Simulation summary

Task: estimate the B3LYP-D4/C-PCM with no outer waters result for [Hf(NH2O)(OH)(H2O)5]2+ (solvent: water) (distorted dodecahedral, singlet, ligand bound by 1 O on N and 1 amine N; ligand, in any protonation state: hydroxylamine).
Answer: bond length from Hf to the ligand's O on N 2.054 Å, bond length from Hf to the ligand's amine N 2.234 Å, bond length from Hf to hydroxide 2.012 Å, shortest bond length from Hf to water 2.263 Å and longest bond length from Hf to water 2.341 Å

Task: estimate the PBEsol on r2SCAN+rVV10 geometries result for an isolated AlN(11-20) slab of 10 cation planes built from the P6_3mc wurtzite phase (4 H2O(ads) per side per cell, cell area 27 Å²) (remark: not checked against measurements).
Answer: energy relative to the bulk wurtzite (P63mc) phase and free H2O at 0 K -373.5 meV per cation

Task: estimate the PBEsol ΔSCF on r2SCAN+rVV10 geometries result for a surface Hf atom (bonded to 6 O, and to S of the adsorbate; 3.3 Å below the adsorbate-free surface's top heavy atom) beside intact adsorbed HexSH on amorphous HfO2 with a surface OH density of 6.7 nm⁻² (adsorbed at an areal density of 0.84/nm²) (remark: its lab check passed, but had no case like this; one small patch, and a learned potential made the glass; less sure for a transition metal in a compound).
Answer: core-level Hf 4f7/2 binding-energy shift (relative to the substrate's own line) 0.16 eV

Task: estimate the r2SCAN+rVV10 on r2SCAN geometries result for one impact of a neutral 25 eV F atom on bare Ru(0001) (incident along the normal, aimed at a point 0.1 Å from the highest Ru atom, on a line that passes 0.10 Å from Ru at the top and 1.48 Å from Ru 2.0 Å below the top, slab at 0 K, at the moment of the greatest force on the projectile) (remark: not checked against measurements; one trajectory, not a mean).
Answer: potential energy (relative to the slab at rest and the projectile far away) 20.75 eV

Task: estimate the rev-vdW-DF2//r2SCAN+rVV10 result for the reaction O-H* + TiBr4 → O-TiBr3* + HBr on methylated amorphous SiO2 with 2.8 Si-CH3/nm² and 1.4 OH/nm² (model of SiOCH) (1.45 nm² supercell) (remark: not checked against measurements; one patch of a glass that a learned potential made; the slab may have a lower form).
Answer: reaction energy (from the separated reactants to the adsorbed products) -0.46 eV, reaction energy (from the separated reactants to the separated products) -0.17 eV, reaction energy (from the separated reactants to the separated products, with the surface annealed) -0.27 eV and desorption energy of the gaseous product 0.29 eV

Task: estimate the PBE0-D3(BJ) result for the gas-phase reaction Te(tBu)2 + HF → Te(tBu)F + isobutane (remark: not checked against measurements; the barrier from the reactants' complex may be much higher).
Answer: activation enthalpy at 298 K (one step, from separated reactants) 189.4 kJ/mol and activation entropy at 298 K and 1 bar (one step, from separated reactants) -129 J/(mol K)

Q: What does r2SCAN+rVV10 give for octafluorocyclobutane adsorbed on bare β-Ga2O3(010) (molecular adsorption, coverage 0.73 nm⁻²) (remark: the surface is metastable, as it has a lower form)?
A: The deformation energy of the surface is 0.01 eV, the deformation energy of the adsorbate is 0.03 eV, the interaction energy of the deformed adsorbate and surface is -0.71 eV and the nonlocal dispersion term of the adsorption energy is -0.35 eV.

Q: What does r2SCAN+rVV10//rev-vdW-DF2 give for Al(CH3)F* → Al(CH3)* + F* on Mo(321) (remark: this method puts whole depositions too far uphill)?
A: The reaction energy (each species adsorbed separately) is -0.42 eV.

Q: What does r2SCAN-D4//ωB97X-D3(BJ) give for gaseous AlMe2(nPr) (name: dimethyl(propyl)aluminium) (remark: not checked against measurements; the ion is at best metastable)?
A: The adiabatic electron affinity is 0.13 eV and the anion vertical detachment energy is 0.82 eV.

Q: What does HSE give for a regular Si-O bond near the interface of amorphous SiO2 on amorphous InGaZnO4 (0.1 Å into the amorphous InGaZnO4 from interface 2, total charge 0, reaction: Si-O + H2O → Si-OH + H-O) (remark: one path at one site in one model; the products have a lower arrangement; not checked against measurements)?
A: The reverse barrier is 1.04 eV and the reaction energy (final less initial state) is 0.47 eV.

Task: estimate the HSE06-D3(BJ)//r2SCAN+rVV10 result for the reaction Si-H* + Ru(dmpd)2 → Si-Ru(dmpd)* + Hdmpd (with further changes of bonds; Ru(dmpd)2 = bis(2,4-dimethylpentadienyl)ruthenium) on Si(100)-(2×1), with one H on each dimer atom (1.18 nm² cell) (remark: r2SCAN+rVV10 missed its lab check on barriers; a lower path may exist; crowded by its periodic images; the saddle may be that of another motion).
Answer: activation barrier (from the adsorbed state) 1.44 eV and transition-state energy (relative to the separated reactants) 0.71 eV

Q: What does HSE06 on r2SCAN geometries give for an O atom (bonded to 1 In, 1 Ga and 1 Zn; to 1 In, 1 Ga and 2 Zn without the defect; 3.62 Å from the defect) at interstitial H (charge -1; as a hydroxyl; nearest metals Zn at 2.4 Å, Ga at 2.5 Å, Ga at 2.5 Å, In at 2.7 Å and Zn at 3.2 Å) in amorphous InGaZnO4 (a-InGaZnO4) (remark: such values missed their lab check; a learned potential made the glass; metals trap two of the electrons, and in HSE06 such forms are almost never as stable as charge +1; includes a lasting rearrangement of the glass)?
A: The quadrupole coupling C_Q of ¹⁷O is -3.21 MHz.